With DFT-r2SCAN, we obtain for cubic PtCu₇ [Fm3̄m] a density of states at the Fermi level of 0.24 per eV per atom.

With DFT-r2SCAN, we obtain for hexagonal Cu₅Si [P6̄2m] a density of states at the Fermi level of 0.31 per eV per atom.

With DFT-r2SCAN, we obtain for monoclinic NbMnP [P2₁/m] a density of states at the Fermi level of 0.45 per eV per atom.

Calculations on orthorhombic ZrVFe [Imma] with DFT-r2SCAN yield a density of states at the Fermi level of 0.69 per eV per atom.

With DFT-r2SCAN, we obtain for ScNi9Al2 [P4/mmm] a density of states at the Fermi level of 0.59 per eV per atom.

Calculations on tetragonal V₂PtGa [P4/mmm] with DFT-r2SCAN yield a density of states at the Fermi level of 0.75 per eV per atom.

Calculations on hexagonal NiZn₁₅ [P6̄m2] with DFT-r2SCAN yield a density of states at the Fermi level of 0.16 per eV per atom.

Calculations on cubic Y₄RuCd [F4̄3m] with DFT-r2SCAN yield a density of states at the Fermi level of 0.85 per eV per atom.